{"formula": "LaCuGa", "sg": "No. 12", "xc": "r2SCAN meta-GGA", "unscreened plasma energy of free electrons [eV]": 3.37, "least unscreened plasma energy over polarisations [eV]": 2.89, "lowest plasmon [eV]": 12.48, "sunlight absorbed by an opaque piece [%]": 44, "daylight through a 10 nm film [%]": 23, "width of hyperbolic range [eV]": 0.00}
{"formula": "Sc3AuC", "sg": "No. 221", "xc": "r2SCAN meta-GGA", "volume [Å³/atom]": 17.9}
{"formula": "ScNi2Al4", "sg": "No. 62", "xc": "r2SCAN meta-GGA", "states at the Fermi level per eV per atom of its element (Sc 3d)": 0.69, "states at the Fermi level per eV per atom of its element (Ni 3d)": 0.30, "states at the Fermi level per eV per atom of its element (Al 3p)": 0.26}
{"formula": "Sr2CoAuN", "sg": "P4/mmm", "xc": "r2SCAN meta-GGA", "volume [Å³/atom]": 20.9}